Computed values

[LAK] stack of monoclinic HfO2(001) between TaC(001) electrodes, interface (2) (remark: one small model of the interface; the same calculation in HSE06 failed its lab check): electron barrier height Φ_B,n at the electrode/oxide interface = 0.74 eV
[DFT (r2SCAN)] glassy InGaZnO4, O atom (bonded to 2 In and 1 Ga; 2.95 Å from the defect) at an O vacancy (charge 0; the missing O was bonded to 1 In and 3 Zn; nearest metals In at 1.6 Å, Zn at 1.8 Å, Zn at 2.2 Å, Zn at 2.6 Å and In at 3.2 Å) (remark: such values missed their lab check; a learned potential made the glass): ¹⁷O QCC (C_Q) = -3.29 MHz, asymmetry parameter η of the electric field gradient tensor = 0.71
[DFT-PBEsol] P21/c Hf0.5Zr0.5O2 co-doped with 6.25% Y on the cation sublattice and 3.12% F on the anion sublattice, no applied stress, one SQS realization with cell contents Hf15Zr15Y2O62F2 (remark: not checked against measurements): energy difference from the polar Pca2_1 phase, E − E(Pca2_1) = -48.2 meV per formula unit
[ωB97M-V//ωB97X-D3(BJ)] formation of the OH⁻ fragment ion from gas-phase HOCO⁻ by neutral loss of CO, parent molecule: hydroxyformyl radical (remark: not checked against measurements): D(0 K) = 0.83 eV
[ωB97M-V//ωB97X-D3(BJ)] gas-phase dissociation Ni(O2CH)⁺ → Ni + O2CH⁺ (rearranged) (remark: not checked against measurements): D(0 K) = 3.34 eV
[LAK with a full core hole on r2SCAN geometries] amorphous indium gallium zinc oxide with an atomic ratio of In:Ga:Zn = 4:2:3, O atom (neighbours Ga at 1.84 Å (which has 4 O), Ga at 1.86 Å (4 O), Ga at 1.94 Å (5 O)), no defects, quench #4, broadening = 1 eV, energy calibrated to expt. ZnO peak (remark: such values missed their lab check; a learned potential made the glass): onset energy of the oxygen K-edge NEXAFS spectrum at the 0.25 Mb level = 532.85 eV, intensity-weighted mean energy of the O K-edge absorption (528–548 eV) = 538.94 eV, photon energy of the 1st of 2 absorption maxima at the oxygen K edge = 535.8 eV, O K-edge absorption peak energy (2nd of 2 peaks) = 540.5 eV
[r2SCAN+rVV10] supported Rh_6 cluster on bare β-phase Si3N4(0001) (remark: the surface is metastable, as it has a lower form; this method missed its lab check; reactions weren't searched for, so a lower one may exist): energy of the configuration with broken surface bonds relative to the lowest-energy intact one = -0.33 eV
[PBE0-D3(BJ)//ωB97X-D3(BJ)] the gas-phase dissociative electron attachment e⁻ + GaMe(hfac) → Ga(hfac)⁻ + CH3, hfac: hexafluoroacetylacetonato (remark: not checked against measurements): reaction threshold energy from thermochemistry at 0 K = -0.41 eV
[DFT (r2SCAN)] α-aluminium oxide, Sn_Al defect, charge +1, atom: Al with 6 O at 1.83 to 2.04 Å, 2.8 Å from the defect: net Bader charge on Al in the ground state = 2.51 e, Al Bader charge variation ΔQ with respect to the perfect lattice = 0.00 e
[hybrid DFT (HSE06)] Al2O3 on As-terminated In0.5Ga0.5As(001), Al atom (bonded to 4 O at 1.82 to 2.01 Å and 1 As at 2.50 Å; 1.3 Å into the amorphous Al2O3 from the interface) in a stack (remark: one small model of the interface; the alloy is an ordered stand-in): aluminum partial atomic charge (IAO scheme, ground state) = 1.13 e
[rev-vdW-DF2//r2SCAN+rVV10] bare copper(111), reaction Hf(NMe2)4 → Hf(NMe2)3* + NMe2* (Hf(NMe2)4 = tetrakis(dimethylamido)hafnium) at a full inhibitor layer of CF3COOH (bound by CF3COOH → C2O2F3* + ½ H2; 6.1 per nm²), 1.48 nm² surface unit cell (remark: not checked against measurements; a lower path may exist; from a constrained structure, not a true saddle; the inhibitors move aside, over an unknown barrier): energy of the transition state with respect to the separated reactants = 4.19 eV
[r2SCAN with half a core hole] amorphous indium gallium zinc oxide with an atomic ratio of In:Ga:Zn = 4:1:1, O atom (of a hydroxyl; neighbours Zn at 2.05 Å (which has 4 O), In at 2.16 Å (6 O), In at 2.16 Å (6 O); H at 1.015 Å; 1.01 Å from the defect) at interstitial H (charge +1; as a hydroxyl; nearest metals Zn at 2.2 Å, Zn at 2.3 Å, In at 2.7 Å, In at 2.7 Å and In at 2.8 Å), 1 eV smearing, energy calibration from the experimental ZnO peak position (remark: not checked against measurements; a learned potential made the glass; includes a lasting rearrangement of the glass): O K-edge absorption cross section at the 1st of 3 peaks = 0.54 Mb, O K-edge XANES peak height (absolute cross section, 2nd of 3 peaks) = 0.94 Mb, O K-edge XAS peak height (absolute cross section, 3rd of 3 peaks) = 1.48 Mb
[DFT (r2SCAN)] Si (Fd-3m) with Bi on 0.781% of the Si sites (3.9×10²⁰ cm⁻³), periodic array of neutral dopants, at the undoped r2SCAN lattice, no spin-orbit coupling (remark: the same calculation in HSE06 missed its lab check): optical effective mass m*_opt from rigidly filling the undoped host's conduction band with as many electrons = 0.337 mₑ, unscreened intraband plasma energy ħω_p of the dopant-free host with the Fermi level rigidly shifted to the same electron density = 1.26 eV
[r2SCAN on HSE06 geometries] α-quartz SiO2 (P3221), interstitial Au, charge 0, spin 1/2, about C1 symmetry, nucleus: O with 2 Si at 1.62 to 1.70 Å, 2.58 Å from the atom with the most spin (remark: this charge is never the stable one; in a test radical the isotropic part was over 25% off the all-electron value): ¹⁷O A_iso = -71.6 MHz, axial component of the ¹⁷O hyperfine tensor, (A∥ − A_iso)/2 = -25.2 MHz
[DFT-PBEsol] bare AlN(10-10), band of the antisymmetric Si-C stretch of CH3 bonded to Si (mixed with the rock of CH3 bonded to Si; one mode per cell) at the reacting site after the step SiMe3(NMe2) → SiMe3* + NMe2*, 0.9 nm² supercell (remark: the product may have lower forms): avg. bond length (stretching bonds) = 1.870 Å
[collision-limit rate theory on PW6B95-D3(BJ)//ωB97X-D3(BJ)] gas-phase ligand exchange CoCp(CO)2 + AlH3 → CoH(CO)2 + AlH2Cp (remark: not checked against measurements; no saddle was found, and the real rate may be far lower; one step's saddle wasn't found in DFT; needs a change of spin, so may be far slower): decadic logarithm of an upper limit on the high-pressure rate constant k_∞ (cm³ molecule⁻¹ s⁻¹) on the triplet potential energy surface at 100 °C = -22.1, decadic logarithm of an upper limit on the high-pressure rate constant k_∞ (cm³ molecule⁻¹ s⁻¹) on the triplet potential energy surface at 200 °C = -18.6, decadic logarithm of an upper limit on the high-pressure rate constant k_∞ (cm³ molecule⁻¹ s⁻¹) on the triplet potential energy surface at 300 °C = -16.4, decadic logarithm of an upper limit on the high-pressure rate constant k_∞ (cm³ molecule⁻¹ s⁻¹) on the triplet potential energy surface at 400 °C = -14.7
[r2SCAN+rVV10] 4H-SiC (000-1) surface with the remaining sites H-covered, reaction Cl* + H* → HCl(g) (recombinative desorption) at two neighbouring top atoms (C-Cl and C-H), surface cell area 0.98 nm² (remark: its electronic state is in doubt; the saddle may be that of another motion): zero-point correction to the activation barrier = -0.15 eV
[BEEF-vdW on rescaled rev-vdW-DF2 geometries] substitutional Ge at the Mo site 1.2 Å below the Si-terminated (10-11) surface of hexagonal MoSi2, relaxed Ge position: off-site (remark: the same calculation in rev-vdW-DF2 missed its lab check on pure metals): Ge-for-Mo substitution energy vs. solid germanium and molybdenum = 2.20 eV, ΔE_seg (this site minus the equivalent site at 4.6 Å depth) = -2.55 eV
[DFT-PBEsol] an O vacancy in a stack of amorphous HfO2 between W(110) electrodes, 1.3 Å from the electrode's outer plane at interface 2, at a site bonded to 1 Hf + 3 W, 8.8×10¹³ per cm² (remark: one site in one model; not checked against measurements): defect formation energy, E_F set by the metal electrode, μ from the total energy of the O2 molecule = 4.12 eV, ΔE_scav for O from this site to an interstitial position in the bulk-like part of the electrode (< 0 favourable) = 4.03 eV, reaction energy for moving this site's oxygen atom to the nearer interface (negative = exothermic) = -0.58 eV
[PBEsol on r2SCAN geometries] extra Mg atom in porous OSG (SiCOH) with CH3:Si = 2:3, cell average, taking the minimum-energy configuration from each cell (remark: not checked against measurements; the glass is a bond-switching model): (2+/0) transition level above the valence band = 3.02 eV
[DFT (r2SCAN)] Mo substituting for Sc at the Σ5 (310)[001] symmetric tilt grain boundary in L12 Al3Sc, substituting on the most compressed Sc site, one solute atom per 1.06 nm² (remark: not checked against measurements): E_seg relative to a substitutional site in bulk Al3Sc (negative if bound) = -0.21 eV
[ωB97M-V//ωB97X-D3(BJ)] gaseous BCl(NMe3), name: chloro(trimethylamine)boron: B 2s character of the vertically ionized orbital = 42 %, B 2p character of the vertically ionized orbital = 33 %, Cl 3p character of the vertically ionized orbital = 9 %, ionized-orbital character not attributable to occupied free-atom shells (vertical ionization) = 5 %, rms radius of the hole orbital for vertical ionization = 1.6 Å
[harmonic transition-state theory on optB88-vdW//rev-vdW-DF2] the reaction TaCp(CO)* → Ta(Cp)* + CO* on N-terminated ε-TaN(10-11) (remark: the same calculation in rev-vdW-DF2 missed its lab check on barriers; an earlier saddle may be higher): log10 of the rate constant of the forward reaction in s⁻¹ at 200 °C = -0.6, log10 of the rate constant of the forward reaction in s⁻¹ at 300 °C = 1.9, log10 of the rate constant of the forward reaction in s⁻¹ at 400 °C = 3.6, log₁₀(k_−1/s⁻¹), reverse step, per site with θ = 1 for each reacting adsorbate, T = 300 °C = 10.8
[ωB97X-D3(BJ)] reactant complex of the gas-phase abstraction CuCl + SiCl3 → Cu + SiCl4, 2S+1 = 2: copper–chlorine distance for the bond that the reaction cleaves = 2.09 Å, Mayer bond order (MBO) of the Cu–Cl bond cleaved during the reaction = 1.00, Si-Cl internuclear distance for the bond formed in going from reactants to products = 4.04 Å, Si-Cl Mayer bond order (bond formed by the reaction) = 0.07